Simulation summary

Compound & System & Functional & Remark & Result \\
\hline
p(2×2) buckled-dimer reconstruction of clean Si(100) & band of the bend of CH bonded to two C and Hf (mixed with the C-C stretch of CH bonded to two C and Hf; antisymmetric deformation of CH3 bonded to N; the highest in wavenumber of 6 such; 2 modes per cell) at the reacting site after the step HfCp(NMe2)3 → Hf(C5H5)(NMe2)2* + NMe2*, in-plane cell area of 1.2 nm² & r2SCAN+rVV10 & the product may have lower forms & intensity-weighted band center in the harmonic approximation 1467 cm-1; harmonic band position after H → D exchange 1363 cm-1 \\
cubic diamond (C) & (C_i + C_i) complex, charge -1, C1 symmetry, local vibrational mode: the 7th highest of 9 found about its light atoms & r2SCAN & - & mode frequency (harmonic) 1452 cm-1 \\